Computed values

| Formula | Space group | Theory | Calculated band gap [eV] |
|---|---|---|---|
| Hf3TcNi2Sb3 | Imm2 | r2SCAN meta-GGA | 0.40 |
| hexagonal CaCuAs | P6_3/mmc, hexagonal | HSE06 hybrid DFT | 0.64 |